Simulation summary

Sc2Sr2O5 in No. 12 | r²SCAN shifted to the HSE06 gap | refractive index n (λ → ∞): 1.90 | electronic dielectric constant: 3.59 | refractive index at 589 nm: 1.93 | zero-frequency electronic birefringence Δn(0): 0.067 | Δn at 589 nm: 0.073 | Abbe coefficient: 36
HfCe2Li3S6 in No. 12 | r2SCAN | volume per atom: 20.9 Å³/atom
Ga5InRh6 in No. 65 | r2SCAN | ε′(633 nm): 5.2 | imaginary part of the dielectric function at 633 nm: 14
Sr2Mg4AlSn3 in P-4m2 | r2SCAN | strontium 4d density of states at the Fermi energy per eV per strontium atom: 0.23 | aluminum 3p density of states at the Fermi energy per eV per aluminum atom: 0.41 | tin 5s density of states at the Fermi energy per eV per tin atom: 0.022 | tin 5p density of states at the Fermi energy per eV per tin atom: 0.47
IrLaSiP in No. 129 | r2SCAN | plasma energy ħω_p: 3.35 eV | root-mean-square Fermi velocity: 5.02 ×10⁵ m/s | resistivity–mean free path product (ρλ): 22.4 ×10⁻¹⁶ Ω m² | lowest Drude plasma frequency: 3.31 eV | largest principal plasma frequency: 3.44 eV | product of resistivity and electron mean free path along the most favourable axis: 20.4 ×10⁻¹⁶ Ω m²
Hg2SeS in I-42d | HSE06 | calculated direct gap E_g^dir: 0.07 eV | calculated band gap in the presence of spin-orbit coupling: 0.00 eV
GaO in No. 92 | r2SCAN | closest Ga–O contact distance: 1.86 Å
Sr4Sn3O10 in I4/mmm | r2SCAN | Pugh's ratio B/G: 1.69 | P-wave velocity V_P: 6.59 km/s | v_t: 3.79 km/s | average speed of sound: 4.21 km/s | Debye temperature T_D: 520 K | minimal lattice thermal conductivity (k_min): 1.4 W/(m K)
Pd12La2Sb7 in No. 147 | r2SCAN | density of electronic states at ε_F: 0.33 per eV per atom
Y3CuZn2 in Cmmm | r2SCAN | reflectance (λ = 450 nm): 43 % | reflectance (λ = 550 nm): 45 % | reflectance (λ = 633 nm): 48 % | reflectance (λ = 650 nm): 48 %
SrTeS3 in No. 11 | r²SCAN+rVV10 | calculated direct gap E_g^dir: 0.61 eV | calculated band gap in the presence of spin-orbit coupling: 0.56 eV
Ca2MnInO5 in P21 | r²SCAN+U | manganese 3d occupation number per atom: 5.0 | centroid of the occupied Mn 3d PDOS (E_VBM = 0): -3.23 eV | indium 5s occupation number per atom: 0.6 | centroid of the occupied In 5s PDOS (E_VBM = 0): -5.49 eV | indium 5p occupation number per atom: 0.7 | centroid of the occupied In 5p PDOS (E_VBM = 0): -3.72 eV
Na2GeTeO6 in No. 163 | r2SCAN | magnitude of e²qQ/h at the Ge site: 3.95 MHz | highest pure quadrupole resonance frequency of germanium: 0.658 MHz | principal EFG component V_zz at the Te site: 2.09 ×10²¹ V/m² | electric field gradient asymmetry η at the tellurium nucleus: 0.00 | principal EFG component V_zz at the O site: 10.7 ×10²¹ V/m² | electric field gradient asymmetry η at the oxygen nucleus: 0.76
InLaSr2O in No. 123 | r²SCAN+rVV10 | closest Sr–O contact distance: 2.56 Å | closest La–O contact distance: 2.57 Å | closest La–In contact distance: 3.62 Å
Cu15Si4 in I-43d | r2SCAN | reflectance (λ = 450 nm): 54 % | reflectance (λ = 550 nm): 55 % | reflectance (λ = 633 nm): 56 % | reflectance (λ = 650 nm): 57 %
Ag3As2O8 in No. 1 | r2SCAN | E above hull: 115 meV per atom | cohesion energy: 3.55 eV/atom | density ρ: 4.93 g/cc
C15 Al2Y | r2SCAN | principal EFG component V_zz at the Y site: 0.00 ×10²¹ V/m² | principal EFG component V_zz at the Al site: 1.19 ×10²¹ V/m² | electric field gradient asymmetry η at the aluminum nucleus: 0.00 | magnitude of e²qQ/h at the Al site: 4.23 MHz | highest pure quadrupole resonance frequency of aluminum: 1.27 MHz
NaK5Br6 in No. 12 | r²SCAN+rVV10 shifted to the HSE06 gap | refractive index n (λ → ∞): 1.62 | electronic dielectric constant: 2.64 | refractive index at 589 nm: 1.65 | zero-frequency electronic birefringence Δn(0): 0.000 | Δn at 589 nm: 0.000 | Abbe coefficient: 38
Zn2Au3 in No. 43 | r2SCAN | ε′(633 nm): -13 | imaginary part of the dielectric function at 633 nm: 23
PbCs2IBrCl2 in No. 107 | r²SCAN+rVV10 | CBM effective mass: 0.41 m0
TaTiTe4 in No. 10 | r²SCAN+rVV10 | volume per atom: 28.0 Å³/atom
RuMoTi2 in No. 123, 99Ru Mössbauer parameters | r2SCAN | Ru isomer shift relative to Ru metal: 0.03 mm/s | Ru Mössbauer quadrupole coupling constant e²qQ: -0.21 mm/s | principal EFG component V_zz at the Ru site: -2.73 ×10²¹ V/m² | electric field gradient asymmetry η at the ruthenium nucleus: 0.00
Ga12CuMg3 in No. 123 | r2SCAN | copper 3d occupation number per atom: 9.7 | normalized first moment of the occupied Cu 3d projected density of states about E_F: -3.25 eV | gallium 4s occupation number per atom: 1.3 | normalized first moment of the occupied Ga 4s projected density of states about E_F: -5.68 eV | gallium 4p occupation number per atom: 2.2 | normalized first moment of the occupied Ga 4p projected density of states about E_F: -4.10 eV
PdSe in P42/mmc | r2SCAN | dip position in the reflection spectrum: 460 nm | minimum reflectance of the dip: 41 %